According to LDA, orthorhombic ordered PdGe0.5Si0.5(010) surface (Pmc21, orthorhombic) (d_slab = 6.3 Å) (remark: doubtful: it includes the strain energy of another functional's geometry) has a surface formation energy of 1.88 J/m^2.

At the GGA-PBE level, beta-tin nitride(0001) surface (d_slab = 8.6 Å) (remark: doubtful: it includes the strain energy of another functional's geometry) shows a surface formation energy of 1.55 J/m^2.

According to AM05, the (100) surface of BaCaZr2O6 (Imm2) (5.8 Å film) (remark: doubtful: it includes the strain energy of another functional's geometry) has a surface formation energy of 0.97 J/m^2.

According to PET-OMAD-S (machine-learned potential), cubic RuGe(110) surface (Pm-3m, cubic) (d_slab = 8.5 Å) has a surface formation energy of 1.35 J/m^2.

According to PET-OMat-S (machine-learned potential), monoclinic ordered NiGe0.5Si0.5(001) surface (P21/m, monoclinic) (d_slab = 17.3 Å) has a surface formation energy of 1.25 J/m^2.

At the r²SCAN level, the (110) surface of B2 NiAl (Pm-3m) (8.1 Å film) shows a surface formation energy of 1.76 J/m^2.

According to GGA-PBE, hexagonal MnCo(11-20) surface (P-6m2, hexagonal) (d_slab = 7.3 Å) (remark: doubtful: it includes the strain energy of another functional's geometry) has a surface formation energy of 2.62 J/m^2.

At the vdW-DF-cx level, rhombohedral PbSnSSe(11-20) surface (R3m, rhombohedral) (d_slab = 8.4 Å) (remark: doubtful: it includes the strain energy of another functional's geometry) shows a surface formation energy of 0.49 J/m^2.

As measured, TaC (phase not stated) has a mean surface energy of 1.29 J/m² (1373 K). At the GGA-PBE level, WC-type tantalum carbide(11-20) surface (d_slab = 7.6 Å) (remark: doubtful: it includes the strain energy of another functional's geometry) shows a surface formation energy of 2.61 J/m^2.

According to optB88-vdW, trigonal HfZr2N3(10-10) surface (P-3m1, trigonal) (d_slab = 11.1 Å) (remark: doubtful: it includes the strain energy of another functional's geometry) has a surface formation energy of 2.80 J/m^2.

At the GGA-PBEsol level, monoclinic Ta3Ge4Si2(001) surface (C2, monoclinic) (d_slab = 20.0 Å) shows a surface formation energy of 2.27 J/m^2.

At the GGA-PBEsol level, the (001) surface of Mn2CoO3 (Immm) (4.5 Å film) shows a surface formation energy of 1.49 J/m^2.

At the PBE+D3 level, the (11-20) surface of Al2NP (P3m1) (3.5 Å film) (remark: doubtful: it includes the strain energy of another functional's geometry) shows a surface formation energy of 0.55 J/m^2.

According to MACE-MPA-0 (machine-learned potential), monoclinic GaScO3(100) surface (C2/m, monoclinic) (d_slab = 6.3 Å) has a surface formation energy of 0.50 J/m^2.

At the GGA-PBE level, monoclinic PtNiGeSi(010) surface (P21/m, monoclinic) (d_slab = 7.2 Å) shows a surface formation energy of 1.39 J/m^2.

At the SevenNet-l3i5 (machine-learned potential) level, the (010) surface of Cu2InAlO4 (C2/m) (4.6 Å film) shows a surface formation energy of 0.89 J/m^2.

At the MACE-MPA-0 (machine-learned potential) level, fergusonite yttrium niobate(010) surface (d_slab = 10.9 Å) shows a surface formation energy of 0.99 J/m^2.

At the SevenNet-0 (machine-learned potential) level, rutile magnesium fluoride(001) surface (d_slab = 6.2 Å) shows a surface formation energy of 0.91 J/m^2.

At the r2SCAN+SOC level, the (11-20) surface of In2BPSb2 (P3m1) (6.3 Å film) (remark: doubtful: it includes the strain energy of another functional's geometry) shows a surface formation energy of 0.36 J/m^2.

At the MACE-MPA-0 (machine-learned potential) level, the (11-20) surface of BeZnO2 (P3m1) (4.5 Å film) shows a surface formation energy of 0.78 J/m^2.

According to LDA, the (11-20) surface of CuPt-ordered InGaSb2 (R3m) (4.4 Å film) has a surface formation energy of 0.48 J/m^2.

According to vdW-DF2, rock-salt cadmium sulfide(001) surface (d_slab = 5.4 Å) has a surface formation energy of 0.39 J/m^2.

According to GGA-PBE, monoclinic In4P2AsSb(010) surface (Cm, monoclinic) (d_slab = 6.6 Å) has a surface formation energy of 0.48 J/m^2.

According to PET-MAD-S 1.6 (machine-learned potential), hexagonal CuAl2SiN4(11-20) surface (P-6m2, hexagonal) (d_slab = 6.3 Å) has a surface formation energy of 1.82 J/m^2.